Calculated properties

## m-hafnium oxide, S_O defect, charge +3, spin 1/2, on the O site with 3 Hf at a mean 2.08 Å, about C1 symmetry, nucleus: O with 1 S at 1.98 Å and 3 Hf at 2.12 to 2.20 Å, 1.98 Å from the atom with the most spin
DD-PBE0 on HSE06 geometries results
remark: this charge is never the stable one
isotropic ¹⁷O hyperfine coupling a: -38.1 MHz
axial ¹⁷O hyperfine coupling b (A∥ = a + 2b): -23.7 MHz
quadrupole coupling eQVzz/h of ¹⁷O: -4.73 MHz
net spin on the atom (in its Voronoi cell): 0.145 electrons

## alpha-quartz silica, Cu_i defect, charge 0, spin 1/2, about C2 symmetry, nucleus: O with 2 Si at 1.60 to 1.71 Å, 2.5 Å from the atom with the most spin, mean of 2 alike
hybrid DFT (HSE06) results
remark: this charge is never the stable one
isotropic ¹⁷O hyperfine coupling a: -125 MHz
axial ¹⁷O hyperfine coupling b (A∥ = a + 2b): -24.2 MHz
quadrupole coupling eQVzz/h of ¹⁷O: -4.66 MHz
field-gradient asymmetry η: 0.43
net spin on the atom (in its Voronoi cell): 0.153 electrons
net s spin on the atom (in its PAW sphere): 0.014 electrons

## corundum (alumina), nearest-neighbor Si_Al–V_O pair, charge -2, spin 1/2, about C1 symmetry, nucleus: O with 3 Al at 1.76 to 1.83 Å, 2.74 Å from the atom with the most spin
r2SCAN on HSE06 geometries results
remark: in a test radical the isotropic part was over 25% off the all-electron value
isotropic ¹⁷O hyperfine coupling a: -62.5 MHz
axial ¹⁷O hyperfine coupling b (A∥ = a + 2b): -7.96 MHz